| Formula | System | Functional | Remark | Distance from O to its nearest bonded Ti neighbour [angstrom] | Longest O-Ti bond distance [angstrom] | O(surface)-Cl(adsorbate) bond distance [angstrom] |
|---|---|---|---|---|---|---|
| bare anatase TiO2(101) | surface O atom (bonded to 2 Ti, and to Cl of the adsorbate; 0.1 Å above the adsorbate-free surface's top heavy atom) beside reacted ClF3 (split into ClF2 (on O) and F (on Ti)), coverage 0.86 per nm² | r2SCAN+rVV10 | other products may be lower | 1.96 | 2.03 | 1.80 |